Crystal, Symmetry, Case, Theory, Remark, Result
Y4Sb3Te, "Pmmm, No. 47", -, r2SCAN+rVV10, -, ρ_calc 5.99 g/cm^3; formation energy with respect to competing phases 2 meV per atom; cohesive energy 5.02 eV per atom; N(E_F) 0.25 per eV per atom
TmTaO4, "P2/c, No. 13", -, r²SCAN, 4f levels left out, calculated min. direct gap 4.98 eV
La3O3(O2)2, "Cm, No. 8", -, r²SCAN, -, ρ_calc 5.47 g/cm^3; formation energy with respect to competing phases 96 meV per atom; cohesive energy 5.90 eV per atom
Be2AlPN4, Pmn21, -, r2SCAN+rVV10, -, mean atomic volume 8.4 Å^3/atom
K2Th2O5, "C2/m, No. 12", -, r²SCAN, -, enthalpy of formation -3.16 eV per atom
Ca4MgIr2ICl, "I4/mcm, No. 140", -, r²SCAN, the magnetic order is undecided, maximum local magnetic moment 0.18 μB; μ_0M_s 0.02 T; Fermi-level spin polarization magnitude 33 %; magnetic energy difference ΔE = E_other − E_FM (lowest-energy other order) 0.0 meV per magnetic atom
CuGa15As15At, "Cm, No. 8", -, r2SCANh, -, enthalpy of formation -0.38 eV per atom
Hf5BN3, R-3m, -, r²SCAN, the magnetic order is undecided, magnetic moment per atom 0.02 μB per atom
CuAlTe2, "I-42d, No. 122", interstitial H, r2SCAN+rVV10, "in a cell of 8 atoms, sensitive to the k-mesh", single-atom hydrogen binding energy in the host -1.17 eV
TlBiS2, R-3m, -, r2SCAN+rVV10, -, enthalpy of formation -0.50 eV per atom
β-Rb2C2O4, -, (211) slab, r²SCAN, -, γ_surf 0.28 J m⁻²
ScHf2N3, P-3m1, (10-13) surface, r²SCAN, -, γ_surf 1.96 J m⁻²
SbAs3Se6, "P21/m, No. 11", interstitial H, "r2SCAN+rVV10, against HSE06's band edges", -, "deepest defect transition level, from the nearer of the VBM and CBM 0.38 eV; donor ionization energy ΔE_D from the conduction band edge 0.38 eV; acceptor ionization energy 0.56 eV; E_f(H_i⁺, E_F = E_VBM) 0.66 eV"
LuPaZrO6, "C2/c, No. 15", -, HSE06, -, calculated bandgap 4.84 eV
Sn3GeMo4O16, "Pm, No. 6", -, r²SCAN, -, bulk modulus 18 GPa
orthorhombic CaVO3, "Pnma, No. 62", element: O, r2SCAN+U, -, surface V_O formation energy 4.67 eV
CsGaAs4, "Pnma, No. 62", -, r2SCAN+rVV10, -, enthalpy of formation -0.42 eV per atom
RbAl6O2N5, P-4m2, -, HSE06, -, calculated min. direct gap 4.89 eV
MgAl2O4 spinel, "Fd-3m, No. 227", -, G0W0 from r2SCAN, -, calculated minimum direct band gap (G0W0+SOC) 8.77 eV; calculated energy difference between the lowest direct and fundamental quasiparticle gaps (G₀W₀ including spin–orbit coupling) 0.00 eV
TaVO4, "P2/c, No. 13", -, HSE06, -, calculated min. direct gap 3.01 eV; calculated band gap with SOC 2.98 eV
LiLaYTiO5Cl, "P4/nmm, No. 129", -, r2SCAN+rVV10, -, calculated bandgap 2.22 eV
Ca12Ga8Al3Si12AsN36, "P1, No. 1", -, r²SCAN, -, mean atomic volume 12.0 Å^3/atom
HgW2Se2S2, P63/mmc, -, r²SCAN, -, enthalpy of formation -0.63 eV per atom
TlAg4Mg8Ga3Se16, "P-4m2, No. 115", -, HSEsol, -, magnetic moment per atom 0.00 μB per atom